orthorhombic HfTa2C (Cmmm) / r2SCAN+rVV10 / net magnetic moment: 0.00 μB per atom
orthorhombic La3AlSn3 (Cmcm) / DFT-r2SCAN (remark: the magnetic order is undecided) / net magnetic moment: 0.08 μB per atom
rhombohedral MgCdTe2 (R3m) / DFT-r2SCAN / net magnetic moment: 0.00 μB per atom
tetragonal SrCuTeF (P4/nmm) / DFT-r2SCAN / net magnetic moment: 0.00 μB per atom
K3NO4 (Pnma) / DFT-HSE06 / net magnetic moment: 0.00 μB per atom
Ca3N2 (R-3c) / DFT-r2SCAN / net magnetic moment: 0.00 μB per atom
monoclinic ZrSeS2 (P21/m) / HSE06+D3 / net magnetic moment: 0.00 μB per atom
tetragonal TbCo2Ge2 (I4/mmm) / DFT-r2SCAN (remark: 4f moments left out) / net magnetic moment: 0.00 μB per atom